Computed values

palladium silicide (Pd<sub>2</sub>Si) (P-62m), Ni<sub>i</sub> by RPBE on r2SCAN geometries (remark: not checked against measurements; it pushes an atom of Pd off its site) => Ni defect formation energy (reference: elemental bulk Ni) 0.36 eV
polar Pca2₁ phase of ZrO<sub>2</sub> with 3.12 cat.% Be and compensating vacancies on 1.56% of O sites, 0% biaxially strained (001) film, disorder represented by a single Zr<sub>31</sub>BeO<sub>63</sub> SQS, concerted polarization flip along the tetragonal pathway by r2SCAN (remark: the same calculation in r2SCAN+rVV10 missed its lab check; real films switch at far lower fields) => intrinsic coercive field from the maximum slope of the switching path, forward 8.2 MV/cm, E<sub>c</sub> (intrinsic, max. path slope, backward) 18.0 MV/cm
the gas-phase reaction Al(CH3)3 + SiCl(OSiH3)3 → Al(CH3)2Cl + Si(CH3)(OSiH3)3, second reactant: a molecular model of a chloride; surface modeled: silica by transition-state theory with Eckart tunneling on PBE0-D3(BJ)//ωB97X-D3(BJ) (remark: not checked against measurements) => log₁₀ of the second-order rate constant (cm³ molecule⁻¹ s⁻¹) in the infinite-pressure limit at 100 °C -26.3, log₁₀ of the second-order rate constant (cm³ molecule⁻¹ s⁻¹) in the infinite-pressure limit at 200 °C -24.2, log₁₀ of the second-order rate constant (cm³ molecule⁻¹ s⁻¹) in the infinite-pressure limit at 300 °C -22.7, log₁₀ of the second-order rate constant (cm³ molecule⁻¹ s⁻¹) in the infinite-pressure limit at 400 °C -21.6
diffusion of subsurface F toward the Si/Ti-terminated Ti<sub>5</sub>Si<sub>3</sub>(0001) surface, 2 F adatoms per cell (4.2 per nm²), the least tightly bound one going from its lowest-energy absorbed state 2.15–4.3 Å deep to the lowest-energy one up to 2.15 Å deep, the rest staying on the surface by rev-vdW-DF2 (remark: not checked against measurements) => overall activation barrier E<sub>a</sub> (not ZPE-corrected) 2.20 eV, ZPE correction to the activation energy 0 eV, pre-exp. factor (300 °C) 3.1e+12 s⁻¹
carbon (C) (Fd-3m), diffusion of the Te<sub>C</sub>-Vac<sub>C</sub> complex, path: the lowest for long-range travel, charge 0 by r2SCAN (remark: depends on the cell's size; this method missed its lab check) => ΔV<sub>m</sub> (> 0 if the migration barrier rises under compression) 3.4 Å³, dE_m/dε for in-plane biaxial strain, (001) plane (ε > 0 in tension, min. over orientations) -452 meV/%, maximum ∂E<sub>m</sub>/∂ε<sub>biax</sub> over orientations, (001) plane, tensile strain positive 67 meV/%, lower limit over orientations of the slope of hopping barrier versus tensile strain, uniaxial loading along [110] -358 meV/%, max. dE_m/dε over orientations (uniaxial stress ∥ [110], tensile ε > 0) 382 meV/%
GaP (F-43m), As on Ga's site at the P core of the perfect 60° dislocation, Burgers vector 1/2⟨110⟩, line along ⟨110⟩, glide plane (111), core structure: glide set, with a 5/7 ring and a single period, one defect per 15.4 Å of line by r2SCAN (remark: not checked against measurements) => +2/0 charge-state transition energy at the dislocation core, referenced to the bulk valence band edge 0.75 eV, Fermi level above the bulk VBM at which the defect in the bulk changes between charge states +2 and +1 0.43 eV, Fermi level above the bulk VBM at which the defect in the bulk changes between charge states +1 and 0 0.87 eV
(-111)-oriented monoclinic HfO<sub>2</sub> after surface hydroxylation (2.3 × 10¹⁴ terminal and 2.3 × 10¹⁴ bridging OH groups/cm²), surface Hf atom (bonded to 6 O, and to N of the adsorbate; 1.8 Å below the adsorbate-free surface's top heavy atom) beside intact adsorbed SiH3(NMe2), surface concentration Γ = 0.76 nm⁻² by HSE06 ΔSCF on r2SCAN+rVV10 geometries (remark: its lab check passed, but had no case like this; less sure for a transition metal in a compound) => Hf 4f7/2 chemical shift referenced to the substrate's own Hf 4f7/2 line 0.12 eV
nickel monoaluminide (NiAl) (Pm-3m), random substitution of aluminum by phosphorus, concentration 24% on the aluminum sublattice, 11.8 per 100 sites overall by LDA on PBEsol geometries (remark: many defects may have changed form on relaxing; not fully relaxed) => density of states at the Fermi level 0.33 states/(eV atom)